Simulation summary

| formula | space group | functional | mean atoms-in-molecules (AIM) basin volume for Mg [Å³] | mean atoms-in-molecules (AIM) basin volume for Zn [Å³] | mean atoms-in-molecules (AIM) basin volume for In [Å³] |
|---|---|---|---|---|---|
| In6ZnMg10 | P-31m | DFT-r2SCAN | 8.4 | 34.6 | 44.8 |